formula  case  method  remark  result
4H-silicon carbide  substitutional manganese impurity at the silicon site, 4H polytype, charge -2, spin 5/2, on the hexagonal site of Si, about C3v symmetry, nucleus: C with 3 Si at 1.81 to 1.82 Å and 1 Mn at 2.07 Å, 2.07 Å from the atom with the most spin, mean of 3 alike  r²SCAN on HSE06 geometries  in a test radical the isotropic part was over 25% off the all-electron value  ¹³C Fermi contact term a -4.22 MHz; b(¹³C) (where A∥ = a + 2b) 1.29 MHz
diamond (carbon)  oxygen–vacancy pair, charge 0, spin 1, about C3v symmetry, nucleus: C with 4 C at 1.54 to 1.55 Å, 2.45 Å from the atom with the most spin, mean of 6 alike  HSE06  -  ¹³C Fermi contact term a 14.1 MHz; b(¹³C) (where A∥ = a + 2b) 1.95 MHz; site spin magnetisation (Voronoi-cell integration) 0.030 electrons; integrated s spin density inside the atomic PAW sphere 0.004 electrons; PAW-sphere p spin population of the atom 0.018 electrons